Computed values

Formula	System	Functional	Remark	Lower limit of log10 of the uptake rate on Cu(111) over that on SiO2 (150 °C)	Lower limit of log10 of the uptake rate on Cu(111) over that on SiO2 (250 °C)	Upper limit of log10 of the uptake rate on Cu(111) over that on SiO2 (150 °C)	Upper limit of log10 of the uptake rate on Cu(111) over that on SiO2 (250 °C)
bare Cu(111) versus amorphous SiO2 with 4.1 OH per nm²	initial uptake of AlCl3 after the inhibitor (dimethylamino)trimethylsilane (100 Pa; a layer with a one-molecule gap in each cell wherever it stays), precursor at 10 Pa	transition-state theory on optB88-vdW//r2SCAN+rVV10 (no better than guessing on published processes)	r2SCAN+rVV10 missed its lab check on sticking probabilities; first steps on ideal surfaces, not a film's selectivity; one patch of a glass that a learned potential made; the limits are for a further step that takes 1 s or no time; the reference surface relaxed to a lower form; the slab has a lower form; this approach missed its lab check on selectivity; uptake on Cu(111) may be too high; uptake on SiO2 may be too high	-3.8	-6.1	0.0	0.0